First-principles data

formula; system; functional; remark; Bader atomic charge q(O) in the electronic ground state [e]; Bader charge on core-ionised O, counting the hole's positive charge [e]; Bader electron gain ΔN of the adsorbate in response to core ionization (overestimates the transferred charge); CLS_max − CLS_min for O 1s over like atoms (initial state) [eV]
dehydrated amorphous SiO2 surface exposing strained silicon atoms and bearing 1.4 free OH groups per square nanometer; "O atom (in C6H15O3Si; bonded to C and Si; one of 2 alike) of reacted Si(OEt)4 (split into C6H15O3Si (on O) and C2H5O (on Si)), 0.69 nm⁻² coverage"; r2SCAN on r2SCAN+rVV10 geometries; "one small patch, and a learned potential made the glass; the surface is metastable, as it has a lower form; other products may be lower"; -1.39; -0.79; 0.09; 0.18